{"compound": "bare W(110)", "system": "reaction Hf(NMe2)4 → Hf(NMe2)3* + NMe2* (Hf(NMe2)4 = tetrakis(dimethylamido)hafnium) at a full inhibitor layer of 1-hexene (bound by BuCHCH2 → C6H11* + ½ H2; 3.4 per nm²), less one molecule per cell,, 1.48 nm² cell", "method": "rev-vdW-DF2//r²SCAN+rVV10", "remark": "not checked against measurements", "energy of the transition state with respect to the separated reactants [eV]": 1.13, "activation barrier from the adsorbed state [eV]": 1.92, "increase in TS energy caused by the inhibitor, relative to the uninhibited surface, each at its best site [eV]": 4.13, "reaction energy before product desorption, relative to the separated reactants [eV]": 0.92}
{"compound": "methylated amorphous SiO2 (a model of SiOCH), with 2.8 Si-CH3 and 1.4 OH per nm², carrying the product of O-H* + Mo(C6H6)2 → O-Mo(C6H6)(C6H6·H)*", "system": "H2 adsorbed, 1.45 nm² surface unit cell, gas-phase pressure of 10 Pa", "method": "transition-state theory on ωB97M-V//r²SCAN+rVV10", "remark": "not checked against measurements; one patch of a glass that a learned potential made; the slab may have a lower form", "log10(equilibrium coverage) of the molecularly adsorbed species at 250 °C, as a fraction of sites and with reactions neglected": -7.5}
{"compound": "bare TiN(100)", "system": "Mo(CO)6 adsorbed on a full inhibitor layer of hexafluoroacetylacetone (enol) (bound by Hhfac → C5HO2F6* + ½ H2; 2.8 per nm²), less one molecule per cell,, 1.78 nm² cell", "method": "transition-state theory on optB88-vdW//r²SCAN+rVV10", "remark": "not checked against measurements; its electronic state is in doubt; with estimated vibrations", "activation energy of non-dissociative desorption at 250 °C (Arrhenius) [eV]": 0.64, "log10(k_des/s⁻¹) for molecular desorption at 150 °C": 11.3, "log10(k_des/s⁻¹) for molecular desorption at 250 °C": 12.8}
{"compound": "bare Cu(111) slab", "system": "HfCl4 adsorbed on a full inhibitor layer of imidazole (bound by imidazole → C3H3N2* + ½ H2; 6.1 per nm²), less one molecule per cell,, 1.48 nm² surface unit cell, gas-phase pressure of 10 Pa", "method": "transition-state theory on rev-vdW-DF2//r²SCAN+rVV10", "remark": "not checked against measurements; with estimated vibrations", "log10(equilibrium coverage) of the molecularly adsorbed species at 250 °C, as a fraction of sites and with reactions neglected": -6.5}